Calculated properties

Formula; Space group; System; Functional; Result
YUBi2; P4/mmm; -; DFT-LDA; energy of formation -0.27 eV per atom
monoclinic AuAgBr₅; C2/m; (100) in-plane biaxial strain of +0.8%; r2SCAN+D3(BJ); volume 32.1 Å³ per atom
rhombohedral HgCd₃Se₂Te₂; R3m; (10-10) in-plane biaxial strain of -3%; SOGGA; "energy relative to the unstrained cell 11.74 meV/atom; mean in-plane stress, positive in tension -1.930 GPa"
trigonal HgB₂C₈N₈; P-3m1; -; B3PW91; calculated smallest direct gap 6.749 eV
BaCuZn3; Pm-3m; -; r²SCAN; "density 6.048 g/cm³; mean distance to the nearest neighbour 2.586 Å; lattice constant a 4.777 Å; mean distance from the Cu site to its 6 nearest neighbours 2.388 Å"
trigonal CsKGe₂Sb₂; P3m1; using the CsKGe₂As₂ cell parameters; r²SCAN; "onset of strong absorption (10 per μm) 2.046 eV; reflectance at 589 nm 37.31 %; refractive index at 589 nm 4.069; extinction coefficient at 589 nm 0.516; refractive index at 193 nm 1.036; extinction coefficient at 193 nm 2.020"
Co3CuSe4S4; C2/m; +3% shear strain between [010] and [100]; PET-MAD-S 1.6 (machine-learned potential); "energy relative to the unstrained cell 1.248 meV/atom; shear stress 0.746 GPa"
trigonal In₂Ga₂NAs₃; P3m1; -; vdW-DF-C09; calculated band gap 0.00 eV